First-principles data

| crystal | system | method | remark | result |
|---|---|---|---|---|
| cyclo[C(CH2O)CHCHCHCH] adsorbed on Rh(100) | - | rev-vdW-DF2 | this method missed its lab check | reaction energy to form it from the gases H₂O, CH₄ and H₂ 4.34 eV |
| O atom adsorbed on Ir(111) at a Cl precoverage of 7.8 nm⁻² | lateral cell area: 1.03 nm² | rev-vdW-DF2 | this method missed its lab check on clean surfaces; the layer rearranges into a higher form than its reference, and a lower one may exist; the search may have missed a lower arrangement of the layer | formation energy relative to H₂O(g) and H₂(g) 1.35 eV; ΔE_ads relative to the clean surface (positive = weaker adsorption) 0.90 eV |
| C₂H₅ adsorbed on the Ru(0001) surface precovered with 4.9 × 10^14 I atoms/cm² | lateral cell area: 1.02 nm² | optB88-vdW//rev-vdW-DF2 | the same calculation in rev-vdW-DF2 missed its lab check on clean surfaces | formation energy relative to CH₄(g) and H₂(g) 1.40 eV; ΔE_ads relative to the clean surface (positive = weaker adsorption) 0.57 eV |
| CH₃NCH adsorbed on Al/Cu-terminated θ-CuAl₂ (101) slab | - | r2SCAN+rVV10//rev-vdW-DF2 | the same calculation in rev-vdW-DF2 missed its lab check | reaction energy to form it from the gases CH₄, NH₃ and H₂ 2.27 eV |
| Mo((CH3)3CN)(N(CH3)2)2 adsorbed on Mo/Si-terminated tetragonal MoSi2(110) | - | RPBE//rev-vdW-DF2 | the same calculation in rev-vdW-DF2 missed its lab check | formation energy relative to Mo(s), CH₄(g), NH₃(g) and H₂(g) 8.42 eV |
| Al(CH₃)₂* on acac-precovered Al-terminated RuAl(100) (2.5 acac per nm²) | 1.61 nm² cell, acac: acetylacetonate | optB88-vdW//rev-vdW-DF2 | the same calculation in rev-vdW-DF2 missed its lab check on clean surfaces | formation energy with Al(s), CH₄(g) and H₂(g) as reference states 0.34 eV |
| interstitial O near the interface of SiO2 on the polar faces of 4H-SiC | 2.2 Å into the 4H-SiC from interface 2, the C face, (000-1), of 4H-SiC against SiO2, bonded to 3 Si at charge +2, bonded to 1 C + 2 Si at charge -2, Fermi level at the VBM of 4H-SiC, against O2 molecules | HISS | one site in one model; includes a wider rearrangement of the stack; involves a charge that breaks a bond of the interface's own; the defect moves or rebonds away from this site; its depth differs with its charge; not checked against measurements | E_form(q = +1) -2.43 eV |
| Zr(CH3C(CH2)CH3)Cp2Cl adsorbed on Al-terminated D023-ZrAl3(110) | - | rev-vdW-DF2 | this method missed its lab check | formation energy relative to Zr(s), CH₄(g), HCl(g) and H₂(g) 9.92 eV |